Computed values

Within DFT-r2SCAN, Os2VGa [Fm-3m] is found to have a net spin moment of 0.00 μB per atom.